HISS run on near-interface V_O–F defect at Al2O3 on the cation-terminated In0.5Ga0.5As(001) surface, In0.5Ga0.5As side, 0.1 Å from interface 1, i.e. the upper (001) face of In0.5Ga0.5As with cation termination meeting Al2O3 (remark: one site in one model; one charge is only metastable; includes a wider rearrangement of the stack; the same calculation in HSE06 missed its lab check) finished: energy of the +1/0 transition level relative to the valence-band edge of In0.5Ga0.5As = 1.43 eV, energy of the +1/-1 transition level relative to the valence-band edge of In0.5Ga0.5As = 1.24 eV, energy of the 0/-1 transition level relative to the valence-band edge of In0.5Ga0.5As = 1.04 eV